Simulation summary

transition-state theory on r²SCAN+rVV10 predicts that isopropoxodimethylaluminium adsorbed on a full inhibitor layer of aniline (bound by aniline + OH* → C6H6N* + H2O; 4.5 per nm²) on OH-terminated amorphous Al2O3 (7.2 OH nm⁻²) (1.11 nm² cell) (remark: not checked against measurements; one patch of a glass that a learned potential made; the slab has a lower form; with estimated vibrations) has a log10 of the rate coefficient for molecular desorption in s⁻¹ at 150 °C of 12.6.
transition-state theory on HSE06-D3(BJ)//r²SCAN+rVV10 predicts that H2 adsorbed on a-SiO2 (4.1 OH/nm²) bearing O-MoOCl3* from O-H* + MoOCl4 → O-MoOCl3* + HCl (1.45 nm² cell) (remark: not checked against measurements; one patch of a glass that a learned potential made; the slab has a lower form) has a log10 of the rate coefficient for molecular desorption in s⁻¹ at 150 °C of 11.9, a log10 of the rate coefficient for molecular desorption in s⁻¹ at 250 °C of 11.8, a log10 of the rate coefficient for molecular desorption in s⁻¹ at 350 °C of 11.7 and a log10 of the rate coefficient for molecular desorption in s⁻¹ at 450 °C of 11.6.
transition-state theory on rev-vdW-DF2//r²SCAN+rVV10 gives trichloro(cyclopentadienyl)hafnium adsorbed on a full inhibitor layer of aniline (bound by aniline → C6H6N* + ½ H2; 5.4 per nm²), less one molecule per cell, on bare Cu(111) (1.48 nm² cell) (remark: not checked against measurements; with estimated vibrations) a log10 of the rate coefficient for molecular desorption in s⁻¹ at 150 °C of 12.9.
transition-state theory on r²SCAN+rVV10 predicts that (cyclopentadienyl)tris(dimethylamido)hafnium adsorbed on a full inhibitor layer of acetylacetone (enol) (bound by Hacac + OH* → C5H7O2* + H2O; 3.3 per nm²) on amorphous HfO2 with 6.7 OH per nm² (1.19 nm² cell) (remark: not checked against measurements; one patch of a glass that a learned potential made; with estimated vibrations) has a log10 of the rate coefficient for molecular desorption in s⁻¹ at 150 °C of 11.7.
transition-state theory on optB88-vdW//r²SCAN+rVV10 predicts that bis(ethylcyclopentadienyl)ruthenium adsorbed on a full inhibitor layer of butylphosphonic acid (bound by BuPO3H2 → PC4H10O3* + ½ H2; 5.4 per nm²) on clean W(110) surface (1.48 nm² cell) (remark: not checked against measurements; with estimated vibrations) has a log10 of the rate coefficient for molecular desorption in s⁻¹ at 150 °C of 10.6, a log10 of the rate coefficient for molecular desorption in s⁻¹ at 250 °C of 12.1 and a log10 of the rate coefficient for molecular desorption in s⁻¹ at 350 °C of 13.1.
transition-state theory on optB88-vdW//r²SCAN+rVV10 predicts that (cyclopentadienyl)trimethoxohafnium adsorbed on a full inhibitor layer of acetylacetone (enol) (bound by Hacac + NH2* → C5H7O2* + NH3; 3.4 per nm²), less one molecule per cell, on amorphous Si3N4 with 4.3 NH2 and 4.3 NH per nm² (1.16 nm² cell) (remark: not checked against measurements; one patch of a glass that a learned potential made; the slab has a lower form; with estimated vibrations) has a log10 of the rate coefficient for molecular desorption in s⁻¹ at 150 °C of 11.8.
transition-state theory on optB88-vdW//r²SCAN+rVV10 predicts that tricarbonyl(trimethylenemethane)ruthenium adsorbed on a full inhibitor layer of trimethoxy(propyl)silane (bound by Si(nPr)(OMe)3 → SiC6H15O3* + ½ H2; 1.9 per nm²) on clean Ru(0001) surface (1.57 nm² cell) (remark: not checked against measurements; with estimated vibrations) has a log10 of the rate coefficient for molecular desorption in s⁻¹ at 150 °C of 11.1 and a log10 of the rate coefficient for molecular desorption in s⁻¹ at 250 °C of 12.4.
transition-state theory on r²SCAN+rVV10 predicts that H2 adsorbed on a full inhibitor layer of aniline (bound by aniline + OH* → C6H6N* + H2O; 2.3 per nm²) on hydroxylated m-ZrO2(-111) slab carrying 4.5 bridging OH per nm² (1.33 nm² cell) (remark: this method missed its lab check on layers' densities and losses) has a log10 of the rate coefficient for molecular desorption in s⁻¹ at 350 °C of 13.1 and a log10 of the rate coefficient for molecular desorption in s⁻¹ at 450 °C of 13.0.